Calculated properties

Within r²SCAN, tetragonal intermetallic BaCaSn<sub>6</sub> (P4/mmm) is found to have a modulus of rigidity of 26 GPa and a modulus of elasticity of 65 GPa.